Computed values

Compound & Symmetry & System & Functional & Remark & E$_{f}$ [eV] \\
\hline
CoTi$_{2}$Si$_{2}$ & No. 127 & neutral antisite cobalt on the silicon sublattice, 30-atom cell, from the pure elements & DFT (r2SCAN) & - & 2.11 \\
Ge$_{10}$Si$_{5}$C & No. 6 & neutral germanium vacancy (site 6 of 10), 64-atom cell, from the pure elements & OFR2 & doubtful: it includes the strain energy of another functional's geometry & 2.15 \\
Ag$_{4}$Sn$_{3}$Se$_{8}$ & No. 166 & neutral selenium vacancy (4-fold site), 30-atom cell, from the pure elements & PET-MAD-S 1.6 (machine-learned potential) & - & 2.29 \\
Ge5Si3 & Pm & neutral Si vacancy (site 2 of 3), 32-atom cell, Ge-rich & hybrid DFT (HSE06) & doubtful: it includes the strain energy of another functional's geometry & 3.47 \\